According to r2SCAN+rVV10, a free-standing slab model of the anatase (I41/amd) TiO2 (110) surface containing 6 cation layers (bare) (remark: not checked against measurements) has a surface stress fxx (x along the 5.34 Å cell edge, tensile > 0) of -1.47 N/m, a surface stress perpendicular to the 5.34 Å cell edge (tensile positive) of 0.65 N/m and a magnitude of the surface stress fxy (x along the 5.34 Å cell edge) of 0.76 N/m.